NbB2 (niobium boride) (P6/mmm), H trapped at a vacancy of B | RPBE on rescaled r2SCAN geometries (remark: not checked against measurements; the real crystal is probably full of vacancies, unlike this ideal one) | log10 of the vacancies per host atom needed to trap half of the H (100 °C) -21.2 | log10 of the vacancies per host atom needed to trap half of the H (400 °C) -12.1 | log10 of the vacancies per host atom needed to trap half of the H (800 °C) -7.9
NbSi2 (niobium silicide) (P6_222), H trapped at a vacancy of Si | DFT-r2SCAN (remark: not checked against measurements) | log10 of the vacancies per host atom needed to trap half of the H (100 °C) -12.4 | log10 of the vacancies per host atom needed to trap half of the H (400 °C) -7.1 | log10 of the vacancies per host atom needed to trap half of the H (800 °C) -4.7